| Crystal | Symmetry | Case | Functional | Eg (G0W0/r2SCAN) [eV] | Minimum direct quasiparticle gap within a single spin channel (G_0W_0, r²SCAN starting point) [eV] | CBM exchange splitting ΔEex (G₀W₀/r²SCAN) [eV] | Valence band edge spin splitting (G0W0 on r2SCAN) [eV] |
|---|---|---|---|---|---|---|---|
| Mg4VO5 (magnesium vanadium oxide) | I4/m | start: r²SCAN | G0W0@r2SCAN | 3.58 | 3.58 | 0.00 | 0.00 |